Calculated properties

Calculations on a bilayer of MoSSe (Se-Mo-S from the bottom) on MoSSe (S-Mo-Se from the bottom) in AbA CbC stacking (sites lettered from the bottom, anions in capitals) with rev-vdW-DF2 (remark: not checked against measurements; sensitive to the choice of valence shells) yield a total energy relative to the AbA BaB configuration of 28.81 meV per unit cell and a van der Waals gap (distance between facing atomic planes) of 3.336 Å.

Calculations on an AbA CbC-stacked heterobilayer of Janus H-MoSTe (S-Mo-Te from bottom to top) on WSe2 (sites labeled bottom to top, uppercase for anions and lowercase for cations, strained to the same lattice parameter) with RPA@PBEsol on r2SCAN+rVV10 geometries (remark: not checked against measurements; sensitive to the layer spacing, which this method didn't relax) yield a total energy relative to the AbA BaB configuration of 10.74 meV per unit cell.

Calculations on a bilayer of MoSSe (S-Mo-Se from the bottom) on MoSe2 in AbA AcA stacking (sites labeled bottom to top, uppercase for anions and lowercase for cations, strained to the same lattice parameter) with LDA (remark: not checked against measurements) yield a total energy relative to the AbA BaB configuration of 74.03 meV per unit cell, a van der Waals gap (distance between facing atomic planes) of 3.659 Å and an electrostatic potential difference (vacuum above minus vacuum below) of 639.2 mV.

Calculations on an antiparallel bilayer of H-MoTe2 in AbA CbC stacking (stacking order: bottom → top, anions: uppercase) with LDA (remark: not checked against measurements) yield a total energy relative to the AbA BaB configuration of 61.70 meV per unit cell, a van der Waals gap (distance between facing atomic planes) of 3.550 Å, an interlayer shear mode (SM) frequency for rigid layers of 9.2 cm⁻¹ and an out-of-plane rigid-layer mode frequency of 20.5 cm⁻¹.

Calculations on the WSe2 (bottom)/WSSe (top) bilayer with stacking sequence AbA CbC and Se-W-S planes in ascending order (sites labeled bottom to top, uppercase for anions and lowercase for cations, strained to the same lattice parameter) with rev-vdW-DF2 (remark: not checked against measurements; sensitive to the choice of valence shells) yield a total energy relative to the AbA BaB configuration of 28.95 meV per unit cell and a van der Waals gap (distance between facing atomic planes) of 3.330 Å.

Calculations on a bilayer of WSSe (S-W-Se from the bottom) on MoSSe (Se-Mo-S from the bottom) in AbA AcA stacking (sites labeled bottom to top, uppercase for anions and lowercase for cations, strained to the same lattice parameter) with LDA (remark: not checked against measurements) yield a total energy relative to the AbA BaB configuration of 68.10 meV per unit cell, a van der Waals gap (distance between facing atomic planes) of 3.595 Å and an electrostatic potential difference (vacuum above minus vacuum below) of -1.9 mV.

With r2SCAN+rVV10, we obtain for an antiparallel bilayer of MoS2 in AbA CbC stacking (stacking order: bottom → top, anions: uppercase) (remark: not checked against measurements) a total energy relative to the AbA BaB configuration of 15.14 meV per unit cell.

Calculations on a bilayer of H-MoSTe (Te-Mo-S from the bottom) on MoSe2 midway between AbA BaB and AbA CbC stacking (sites labeled bottom to top, uppercase for anions and lowercase for cations, strained to the same lattice parameter) with optB86b-vdW (remark: not checked against measurements; sensitive to the choice of valence shells) yield a total energy relative to the AbA BaB configuration of 32.70 meV per unit cell and a van der Waals gap (distance between facing atomic planes) of 3.515 Å.

With r2SCAN+rVV10, we obtain for a bilayer of WSSe (Se-W-S from the bottom) on WSSe (S-W-Se from the bottom) midway between AbA BaB and AbA CbC stacking (stacking order: bottom → top, anions: uppercase) (remark: not checked against measurements) a total energy relative to the AbA BaB configuration of 24.05 meV per unit cell and a van der Waals gap (distance between facing atomic planes) of 3.449 Å.

Calculations on an AbA CbC-stacked heterobilayer of Janus H-WSTe (Te-W-S from bottom to top) on WSe2 (sites labeled bottom to top, uppercase for anions and lowercase for cations, strained to the same lattice parameter) with HSE06-D3(BJ) on r2SCAN+rVV10 geometries (remark: not checked against measurements; sensitive to the layer spacing, which this method didn't relax) yield a total energy relative to the AbA BaB configuration of 65.70 meV per unit cell.

With r2SCAN+rVV10, we obtain for a bilayer of MoSSe (Se-Mo-S from the bottom) on WSe2 in AbA CbC stacking (sites lettered from the bottom, anions in capitals, strained to a common lattice) (remark: not checked against measurements) a total energy relative to the AbA BaB configuration of 23.35 meV per unit cell, a van der Waals gap (distance between facing atomic planes) of 3.394 Å, an electrostatic potential difference (vacuum above minus vacuum below) of -753.7 mV, an interlayer shear mode (SM) frequency for rigid layers of 10.8 cm⁻¹, an out-of-plane rigid-layer mode frequency of 26.2 cm⁻¹ and a Δne transferred from the lower to the upper layer of 0.65 ×10¹² cm⁻².

With r2SCAN+rVV10, we obtain for an antiparallel bilayer of WS2 with its upper layer shifted 5/6 of the cell's long diagonal from AbA AcA stacking (sites lettered from the bottom, anions in capitals, AbA BaB is at 1/3) (remark: not checked against measurements) a total energy relative to the AbA BaB configuration of 46.03 meV per unit cell and a van der Waals gap (distance between facing atomic planes) of 3.481 Å.